* a Si dangling bond (backed by three Si) near the interface of SiO2 on Si0.75Ge0.25(001) strained to Si, 0.8 Å into the Si0.75Ge0.25 from interface 2, total charge +1, reaction: Si-H → bare Si + H on a nearby anion: DFT-r2SCAN (remark: one path at one site in one model; only H's modes are counted, with one too many at the saddle; the same calculation in HSE06 missed its lab check) ZPE correction to the forward barrier (H) 0.000 eV, zero-point vibrational energy (ZPVE) correction to the forward barrier height, deuterium case 0.000 eV, ZPE correction to the reverse activation energy (H) -0.062 eV, zero-point energy correction to the reverse barrier for deuterium -0.044 eV, ΔE_ZPE (reaction, H) 0.062 eV, difference in zero-point energy between products and reactants, with deuterium 0.044 eV
* Si dangling bond back-bonded to one Ge, one O and one Si near the interface of HfO2/SiO2 on Si0.5Ge0.5(001) pseudomorphically strained to Si, 0.7 Å into the Si0.5Ge0.5 from interface 1, the upper (001) face of Si0.5Ge0.5 against SiO2, total charge 0, reaction: Si• + HCl → Si-Cl + H: DFT-r2SCAN (remark: one path at one site in one model; the released atom ends up bonded, not free; more than one step, with one saddle converged; only H's modes are counted, with one too many at the saddle; not checked against measurements) ZPE correction to the forward barrier (H) -0.084 eV, zero-point vibrational energy (ZPVE) correction to the forward barrier height, deuterium case -0.059 eV, ZPE correction to the reverse activation energy (H) -0.048 eV, zero-point energy correction to the reverse barrier for deuterium -0.034 eV, ΔE_ZPE (reaction, H) -0.036 eV, difference in zero-point energy between products and reactants, with deuterium -0.025 eV
* model 3 of the SiO2/Si(001) interface, Si dangling bond (backed by three Si, a centre of the Pb family) near the interface, 0.9 Å into the Si from interface 1, total charge 0, reaction: Si-H + NH3 → Si-NH2 + H2: DFT-r2SCAN (remark: one path at one site in one model; only H's modes are counted, with one too many at the saddle; not checked against measurements) ZPE correction to the forward barrier (H) -0.085 eV, zero-point vibrational energy (ZPVE) correction to the forward barrier height, deuterium case -0.060 eV, ZPE correction to the reverse activation energy (H) 0.076 eV, zero-point energy correction to the reverse barrier for deuterium 0.053 eV, ΔE_ZPE (reaction, H) -0.160 eV, difference in zero-point energy between products and reactants, with deuterium -0.113 eV
* regular (non-defect) O atom near the interface of an amorphous Al2O3 overlayer on ZnO(11-20), 5.3 Å into the amorphous Al2O3 from interface 2, total charge +1, reaction: among the atoms of O-H, a step that breaks O-Al, Al-O, Al-O, Al-O and O-H and forms O-H, Al-O, Al-O, Al-O, Al-O and Al-O: DFT-r2SCAN (remark: one path at one site in one model; a more direct path may be much lower; HSE06 and r2SCAN have different tops; only H's modes are counted; not checked against measurements) ZPE correction to the forward barrier (H) -0.140 eV, zero-point vibrational energy (ZPVE) correction to the forward barrier height, deuterium case -0.099 eV, ZPE correction to the reverse activation energy (H) -0.129 eV, zero-point energy correction to the reverse barrier for deuterium -0.091 eV, ΔE_ZPE (reaction, H) -0.011 eV, difference in zero-point energy between products and reactants, with deuterium -0.008 eV
* •Ga≡As3 defect near the Al2O3/In0.5Ga0.5As(110) interface, 0.8 Å into the In0.5Ga0.5As from interface 2, the lower (110) face of In0.5Ga0.5As against Al2O3, total charge +1, reaction: Ga-H → bare Ga + H in a nearby bond: DFT-r2SCAN (remark: one path at one site in one model; the bonds that change differ from those named; only H's modes are counted, with one too many at the saddle; not checked against measurements) ZPE correction to the forward barrier (H) 0.015 eV, zero-point vibrational energy (ZPVE) correction to the forward barrier height, deuterium case 0.010 eV, ZPE correction to the reverse activation energy (H) 0.003 eV, zero-point energy correction to the reverse barrier for deuterium 0.002 eV, ΔE_ZPE (reaction, H) 0.012 eV, difference in zero-point energy between products and reactants, with deuterium 0.008 eV
* Ge3≡Ge• dangling bond near the GeO2/Ge(001) interface, 1.5 Å into the Ge from interface 2, total charge 0, reaction: Ge• + HCl → Ge-Cl + H: DFT-r2SCAN (remark: one path at one site in one model; the released atom ends up bonded, not free; an end point may not be fully relaxed; more than one step, with one saddle converged; the path dips below its start; the reactants have a lower arrangement; only H's modes are counted, with one too many at the saddle; not checked against measurements) ZPE correction to the forward barrier (H) -0.067 eV, zero-point vibrational energy (ZPVE) correction to the forward barrier height, deuterium case -0.047 eV, ZPE correction to the reverse activation energy (H) -0.065 eV, zero-point energy correction to the reverse barrier for deuterium -0.046 eV, ΔE_ZPE (reaction, H) -0.002 eV, difference in zero-point energy between products and reactants, with deuterium -0.001 eV
* reaction Ta((CH3)3CN)(N(CH3)2)2(NH2)* + H* → Ta((CH3)3CN)(N(CH3)2)(NH2)* + HN(CH3)2* on N-terminated ε-TaN(10-11): rev-vdW-DF2 ΔE_ZPE‡ for the forward reaction -0.06 eV
* reaction Ni(Me-amd)2* → Ni(Me-amd)* + Me-amd* on Al/Ni-terminated NiAl(110) precovered with 4.9 CN per nm², 1.64 nm² cell, Me-amd: N,N'-dimethylacetamidinate: rev-vdW-DF2 (remark: the saddle has no imaginary mode on a rigid slab; the barrier may be too low, as DFT didn't follow the whole path) ΔE_ZPE‡ for the forward reaction -0.02 eV
* Si• dangling bond, back-bonded to C, C and O, near the SiO2/3C-SiC(001) interface, 0.8 Å into the 3C-SiC from interface 2, total charge 0, reaction: Si• + H2 → Si-H + H: DFT-r2SCAN (remark: one path at one site in one model; only H's modes are counted; the same calculation in HSE06 missed its lab check) ZPE correction to the forward barrier (H) -0.074 eV, zero-point vibrational energy (ZPVE) correction to the forward barrier height, deuterium case -0.052 eV, ZPE correction to the reverse activation energy (H) -0.017 eV, zero-point energy correction to the reverse barrier for deuterium -0.012 eV, ΔE_ZPE (reaction, H) -0.057 eV, difference in zero-point energy between products and reactants, with deuterium -0.040 eV
* a Si dangling bond (backed by three Si) near the interface of HfSiO4 on Si(001), 0.6 Å into the Si from interface 1, the upper (001) face of Si against HfSiO4, total charge 0, reaction: Si-H + HF → Si-F + H2: DFT-r2SCAN (remark: one path at one site in one model; only H's modes are counted, with one too many at the saddle; not checked against measurements) ZPE correction to the forward barrier (H) -0.108 eV, zero-point vibrational energy (ZPVE) correction to the forward barrier height, deuterium case -0.076 eV, ZPE correction to the reverse activation energy (H) 0.016 eV, zero-point energy correction to the reverse barrier for deuterium 0.011 eV, ΔE_ZPE (reaction, H) -0.124 eV, difference in zero-point energy between products and reactants, with deuterium -0.088 eV
* near-interface oxygen vacancy in a-La2O3/a-SiO2, 2.4 Å into the amorphous La2O3 from interface 1, total charge 0, reaction: the O vacancy + H2 → 2 H on its cations: DFT-r2SCAN (remark: one path at one site in one model; the start was held apart, and is no minimum; a doubtful saddle; no saddle lies above both ends; a lower spin state wasn't relaxed; only H's modes are counted; not checked against measurements) ZPE correction to the forward barrier (H) 0.000 eV, zero-point vibrational energy (ZPVE) correction to the forward barrier height, deuterium case 0.000 eV, ZPE correction to the reverse activation energy (H) 0.117 eV, zero-point energy correction to the reverse barrier for deuterium 0.083 eV, ΔE_ZPE (reaction, H) -0.117 eV, difference in zero-point energy between products and reactants, with deuterium -0.083 eV
* threefold-coordinated N with a dangling bond (bonded to two Ga and one Al) near Si3N4/Al0.25Ga0.75N interfaces on polar Al0.25Ga0.75N faces, 1.0 Å into the Al0.25Ga0.75N from interface 2, the N face, (000-1), of Al0.25Ga0.75N against Si3N4, total charge 0, reaction: N-H → bare N + H on a nearby anion: DFT-r2SCAN (remark: one path at one site in one model; the bonds that change differ from those named; only H's modes are counted; not checked against measurements) ZPE correction to the forward barrier (H) -0.136 eV, zero-point vibrational energy (ZPVE) correction to the forward barrier height, deuterium case -0.096 eV, ZPE correction to the reverse activation energy (H) -0.152 eV, zero-point energy correction to the reverse barrier for deuterium -0.107 eV, ΔE_ZPE (reaction, H) 0.016 eV, difference in zero-point energy between products and reactants, with deuterium 0.011 eV
* threefold-coordinated Ge with two Si and one Ge neighbours and an unpaired dangling bond, near SiO2 on relaxed Si0.5Ge0.5(001), 0.5 Å into the Si0.5Ge0.5 from interface 2, total charge +1, reaction: Ge-H + H in a bond of the channel → bare Ge + H2: DFT-r2SCAN (remark: one path at one site in one model; the reactants have a lower arrangement; only H's modes are counted; the same calculation in HSE06 missed its lab check) ZPE correction to the forward barrier (H) -0.058 eV, zero-point vibrational energy (ZPVE) correction to the forward barrier height, deuterium case -0.041 eV, ZPE correction to the reverse activation energy (H) -0.004 eV, zero-point energy correction to the reverse barrier for deuterium -0.003 eV, ΔE_ZPE (reaction, H) -0.054 eV, difference in zero-point energy between products and reactants, with deuterium -0.038 eV
* •Si≡N3 defect near the Si3N4/GaN(1-100) interface, 4.5 Å into the amorphous Si3N4 from interface 1, total charge 0, reaction: Si• + H2 → Si-H + H: DFT-r2SCAN (remark: one path at one site in one model; the released atom ends up bonded, not free; only H's modes are counted; not checked against measurements) ZPE correction to the forward barrier (H) -0.164 eV, zero-point vibrational energy (ZPVE) correction to the forward barrier height, deuterium case -0.116 eV, ZPE correction to the reverse activation energy (H) -0.198 eV, zero-point energy correction to the reverse barrier for deuterium -0.140 eV, ΔE_ZPE (reaction, H) 0.034 eV, difference in zero-point energy between products and reactants, with deuterium 0.024 eV
* two-Si-backed N dangling-bond trap near the Si3N4-on-Si(001) interface, 0.0 Å into the Si from interface 2, total charge -1, reaction: N-H + H in a bond of the channel → bare N + H2: DFT-r2SCAN (remark: one path at one site in one model; the bonds that change differ from those named; the end is hardly a minimum; only H's modes are counted, with one too many at the saddle; not checked against measurements) ZPE correction to the forward barrier (H) -0.109 eV, zero-point vibrational energy (ZPVE) correction to the forward barrier height, deuterium case -0.077 eV, ZPE correction to the reverse activation energy (H) -0.019 eV, zero-point energy correction to the reverse barrier for deuterium -0.013 eV, ΔE_ZPE (reaction, H) -0.091 eV, difference in zero-point energy between products and reactants, with deuterium -0.064 eV
* interface-adjacent O vacancy for o-HfO2(100) on a-SiO2, 1.9 Å into the amorphous SiO2 from interface 1, total charge 0, reaction: Si-Si + H2O → Si-OH + H-Si: DFT-r2SCAN (remark: one path at one site in one model; the bonds that change differ from those named; only H's modes are counted; not checked against measurements) ZPE correction to the forward barrier (H) -0.141 eV, zero-point vibrational energy (ZPVE) correction to the forward barrier height, deuterium case -0.100 eV, ZPE correction to the reverse activation energy (H) -0.075 eV, zero-point energy correction to the reverse barrier for deuterium -0.053 eV, ΔE_ZPE (reaction, H) -0.066 eV, difference in zero-point energy between products and reactants, with deuterium -0.047 eV
* Ga dangling bond back-bonded to three N atoms near the interface of SiO2 on the polar faces of GaN, 0.7 Å into the GaN from interface 1, the Ga face, (0001), of GaN against SiO2, total charge 0, reaction: among the atoms of Ga-H + H2O, a step that breaks Ga-H and O-H and forms Ga-O, Ga-H and H-H: DFT-r2SCAN (remark: one path at one site in one model; a more direct path may be much lower; only H's modes are counted, with one too many at the saddle; not checked against measurements) ZPE correction to the forward barrier (H) -0.081 eV, zero-point vibrational energy (ZPVE) correction to the forward barrier height, deuterium case -0.057 eV, ZPE correction to the reverse activation energy (H) 0.005 eV, zero-point energy correction to the reverse barrier for deuterium 0.003 eV, ΔE_ZPE (reaction, H) -0.085 eV, difference in zero-point energy between products and reactants, with deuterium -0.060 eV
* missing nitrogen atom near the interface of Al0.25Ga0.75N coherently grown on GaN(0001), 0.9 Å into the GaN from interface 2, the N face, (000-1), of GaN against Al0.25Ga0.75N, total charge +2, reaction: H in the N vacancy → the vacancy + H on a nearby anion: DFT-r2SCAN (remark: one path at one site in one model; only H's modes are counted; not checked against measurements) ZPE correction to the forward barrier (H) 0.011 eV, zero-point vibrational energy (ZPVE) correction to the forward barrier height, deuterium case 0.008 eV, ZPE correction to the reverse activation energy (H) -0.154 eV, zero-point energy correction to the reverse barrier for deuterium -0.109 eV, ΔE_ZPE (reaction, H) 0.165 eV, difference in zero-point energy between products and reactants, with deuterium 0.116 eV